DFT results

Crystal; Space group; System; Theory; Remark; (+1/0) charge transition level above the VBM at -1.5% hydrostatic volume change [eV]; (+1/0) charge transition level above the VBM at +1.5% hydrostatic volume change [eV]; Charge transition level ε(+1/0) relative to the VBM at -2% biaxial strain in the (001) plane, most favorable defect orientation [eV]; Charge transition level ε(+1/0) relative to the VBM at +2% biaxial strain in the (001) plane, most favorable defect orientation [eV]; (+1/0) charge transition level above the VBM at -1% strain under uniaxial stress along [110], most favorable defect orientation [eV]; (+1/0) charge transition level above the VBM at +1% strain under uniaxial stress along [110], most favorable defect orientation [eV]
3C-SiC; F-43m; vacancy of C next to a vacancy of C, in its lowest form at each charge; hybrid DFT (HSE06); not checked against measurements; 1.825; 1.796; 1.713; 1.541; 1.743; 1.779